Al-terminated Al3Ti(110) with an adlayer of Ti atoms, cell cross-section 1.4 nm^2
functional: RPBE//rev-vdW-DF2
remark: not checked against measurements; lies above a mixture of thinner and denser layers in rev-vdW-DF2; the program warned about an electronic state
E_form per adsorbate (mean, 2.9 nm⁻², μ_Ti = bulk Ti): 0.39 eV
E_form per adsorbate (mean, 4.3 nm⁻², μ_Ti = bulk Ti): 0.41 eV
E_form per adsorbate (mean, 12.9 nm⁻², μ_Ti = bulk Ti): 0.24 eV
E_form per adsorbate (mean, 15.7 nm⁻², μ_Ti = bulk Ti): 0.24 eV

gas-phase dissociative electron attachment e⁻ + TeMe(NCO) → TeMe⁻ + NCO
functional: PBE0-D3(BJ)//ωB97X-D3(BJ)
remark: not checked against measurements
thermochemical threshold at 0 K: 0.96 eV

ferroelectric Pca2_1 Hf0.5Zr0.5O2(001) film sandwiched between Ta-terminated TaN(111) electrodes under short-circuit conditions, d = 8 cation planes, ordered cation sublattice, B1-phase TaN strained to be commensurate with the film, one domain, abrupt junctions, P referred to the cubic fluorite parent phase
functional: TASK on r²SCAN+rVV10 geometries
remark: not checked against measurements; an electrode reconstructed
E_z in the film (+z along the out-of-plane polarization): 4.2 MV/cm

Sn(NMe2)4 adsorbed on β-Si3N4(0001) with 6.0 NH2 and 6.0 NH per nm², molecularly adsorbed at 0.67 per nm²
functional: RPBE-D3//r²SCAN+rVV10
remark: not checked against measurements
adsorption energy (negative if bound): -0.91 eV

pristine W(110), reaction Mo(cht)(CO)3 → Mo(cht)(CO)2* + CO* (Mo(cht)(CO)3 = tricarbonyl(cycloheptatriene)molybdenum), simulation cell cross-section 1.13 nm²
functional: RPBE//r²SCAN+rVV10
remark: not checked against measurements
ΔE, separated reactants → adsorbed products, annealed surface: -3.26 eV

bare NiAl(110), N atom (bonded to 2 H and N, and to Al of the surface) of intact adsorbed N2H4, coverage 1.08 per nm²
functional: r²SCAN on r²SCAN+rVV10 geometries
Bader charge on N in the ground state: -1.02 e
Bader charge on N in the core-hole state, including the charge of the hole: -1.10 e
gain in QTAIM electron population of the adsorbate due to the core hole (exaggerates the charge transfer): 0.39

short-circuited Al/KNbO3/Al heterostructure (tetragonal P4mm film, all layers (001)-oriented), 16 cation planes thick, ending in NbO2 below and KO above, fcc Al strained to fit the film, abrupt single-domain model
functional: RPBE on r²SCAN+rVV10 geometries
remark: not checked against measurements; an electrode reconstructed; sensitive to the k-mesh; carriers spilled into the film in r2SCAN+rVV10, so barriers and fields reflect a pinned band edge, not the interface; such voltages were far off in lab checks, mostly with the wrong sign
top-minus-bottom electron barrier asymmetry at D = 0, expressed as a voltage: 0.23 V

gas-phase dissociative ionization e⁻ + CF2=CFCH=CH2 → CF2CFCHCH⁺ (rearranged) + H + 2 e⁻, parent molecule: 1,1,2-trifluoro-1,3-butadiene
functional: PBE0-D3(BJ)//ωB97X-D3(BJ)
thermochemical threshold at 0 K: 11.83 eV

4H-SiC, V_C-Cl_C, 4H polytype, charge +2, spin 1/2, on the quasi-cubic site of C and the quasi-cubic site of C, about C1 symmetry, nucleus: Si with 3 C at 1.87 to 1.91 Å and 1 Si at 2.62 Å, 3.2 Å from the atom with the most spin
functional: HSE
local spin population from Voronoi analysis: 0.193 electrons
s contribution to the site's PAW-sphere spin magnetisation: 0.023 electrons
atomic p spin population ρ_p (PAW sphere): 0.072 electrons
N_d↑ − N_d↓ in the atom's PAW sphere: 0.006 electrons

melt-quenched amorphous InGaZnO4 (quench rate 270 K/ps), O atom (bonded to 1 Ga and 2 Zn; 2.51 Å from the defect) at an O vacancy (charge +2; the missing O was bonded to 1 In, 1 Ga and 1 Zn; nearest metals In at 1.9 Å, Zn at 2.0 Å, Ga at 2.5 Å, Ga at 3.1 Å and Ga at 3.3 Å)
functional: r²SCAN
remark: such values missed their lab check; a learned potential made the glass
¹⁷O quadrupole coupling C_Q (eQV_zz/h): 4.57 MHz
η_Q: 0.53

the gas-phase dissociative ionization e⁻ + SiH2(NMe3) → SiH(NMe3) + H⁺ + 2 e⁻
functional: ωB97M-V//ωB97X-D3(BJ)
remark: not checked against measurements
thermochemical threshold at 0 K: 16.83 eV

first transition state in the aqueous oxidation of the Si-Si bond of Si(AsH2)(SiH3)(OH)-SiH3 (a cluster model of silicon with arsenic) by HO2⁻, 3 further explicit waters, etchant at 1 mol/L, multistep oxidation; at this point: Si-O forms
functional: B3LYP-D4/C-PCM
r(Si–Si_leaving): 2.341 Å
unsigned wavenumber of the imaginary mode: 73 cm-1
incipient Si–O bond length: 2.423 Å
∠(forming bond, bond to LG): 77 °

dissociation step *CH3C(O)NC → *CH3CO + *CN on the (0001) facet of Ru
functional: optB88-vdW//rev-vdW-DF2
remark: the same calculation in rev-vdW-DF2 missed its lab check
E_TS − E_IS, with the adsorbed reactant as initial state: 0.99 eV

the reaction HCN* → CH* + N* on Ni/Si-terminated NiSi(010) (axes b < a < c)
functional: optB88-vdW//rev-vdW-DF2
remark: not checked against measurements
ΔE_r (each adsorbed species calculated separately): -0.76 eV

gaseous RuOF4, name: tetrafluorooxoruthenium
functional: CCSD(T)//ωB97X-D3(BJ)
remark: not checked against measurements; a ground state's spin is unsure
adiabatic EA: 4.35 eV

Pca2_1 ZrO2 (001) slab in vacuum (2 cation layers), polar c axis, 2 O replaced by 2 F apiece on each surface per 27 Å² cell, faces labeled by the as-cut polarization
functional: HSE06 on r²SCAN+rVV10 geometries
remark: not checked against measurements
energy of the parent bulk crystal relative to the bulk monoclinic (P21/c) phase: 62.7 meV per cation

P at the Σ7(321)[-111] symmetric tilt GB in bcc Mo, number of solute atoms per unit GB area = 1.08 nm⁻²
functional: GGA-PBEsol
remark: the same calculation in r2SCAN missed its lab check
strongest-binding-site segregation energy, relative to the most stable site in bulk Mo (negative if bound): -1.55 eV

reaction Co(tmeda)* → Co(CH3N(CH2)CH2CH2N(CH3)CH3)* + H* on Si-terminated CoSi2(111), tmeda: tetramethylethylenediamine
functional: r²SCAN+rVV10//rev-vdW-DF2
remark: the same calculation in rev-vdW-DF2 missed its lab check
E_TS − E_IS, with the adsorbed reactant as initial state: 1.16 eV

Sc-doped wurtzite AlN with Sc on 41.7% of cation sites, confined to alternate (0001) planes, free of stress, Al28Sc20N48 per cell, easiest unconstrained route found for 180° polarization switching in 48 formula units
functional: r²SCAN+rVV10
average volume per cation in the transition-state structure: 24.28 Å3
c/a ratio at the transition state: 1.570
computed E_gap (at the transition state): 3.48 eV

gas-phase dissociation allyl⁺ → C2H3⁺ + CH2, parent molecule: allyl radical
functional: ωB97M-V//ωB97X-D3(BJ)
remark: not checked against measurements
dissociation energy (T = 0 K): 5.78 eV

HfF4 in its bulk form (C2/c), etch reaction HfF4(s) + CO(g) → HfF4(CO)(g)
functional: ωB97M-V//r²SCAN+rVV10
remark: only r2SCAN+rVV10 has a lab check's verdict
overall reaction energy, normalised to the number of atoms removed: 2.46 eV

clean (100) facet of the cubic polymorph of TaN (distorted structure), C atom (bonded to 3 H and Al, and to Ta of the surface; one of 2 alike) of intact adsorbed AlMe3, 0.65 nm⁻² coverage
functional: r²SCAN ΔSCF on r²SCAN+rVV10 geometries
remark: not checked against measurements; the thin slab distorts; the surface is metastable, as it has a lower form; the slab is probably too thin, so it may be 0.4 eV off
vacuum-referenced C 1s BE shift (adsorbate-free substrate's work function added) from the vapor-phase AlMe3 value for C with bonds to 3 H and Al: -1.48 eV
initial-state part of the C 1s shift (relative to C bonded to 3 H and Al in gaseous AlMe3, after adding the adsorbate-free surface's work function): 0.89 eV
final-state (screening) part of the C 1s shift (relative to C bonded to 3 H and Al in gaseous AlMe3, after adding the adsorbate-free surface's work function): -2.37 eV

α-GaN, V_Ga-Fe_Ga, charge -2, spin 3, about C1 symmetry, nucleus: Fe with 4 N at 1.84 to 2.00 Å, part of the defect and with the most spin
functional: r²SCAN on HSE06 geometries
local spin population from Voronoi analysis: 3.936 electrons

a free-standing (0001) film of 6 cation layers cut from wurtzite (P63mc) ZnO, 2×2 cell, with 2 × (NH2⁻ added on the positive face and H⁺ added on the negative face) per 36 Å² cell
functional: r²SCAN+rVV10
remark: not checked against measurements; sensitive to the arrangement of H; the k-mesh can miss a band edge
E_ea relative to the bulk conduction-band edge (positively polarised face): 3.46 eV
E_vac − E_CBM(bulk) at the negative polar face: 3.66 eV